DFT results

At the PBE+D3(BJ) level, a neutral Nb vacancy (site 1 of 3) in Nb2S3Se (space group P-6m2) (36-atom cell) (remark: doubtful) shows a density of states within about 0.4 eV of the Fermi energy of 0.697 states/eV per atom.
According to SCAN, Li2Ga2SiGe (space group P-4m2) has a density of states within about 0.4 eV of the Fermi energy of 0.038 states/eV per atom.
According to PBE, HfTiSi2 (space group #31) has a density of states within about 0.4 eV of the Fermi energy of 0.358 states/eV per atom.
At the r²SCAN+rVV10 level, Ga_Si (next to 4 Ge) in Sn2Si4C3Ge3 (space group #25) (on 1 of 8 sublattice sites) shows a density of states within about 0.4 eV of the Fermi energy of 0.088 states/eV per atom.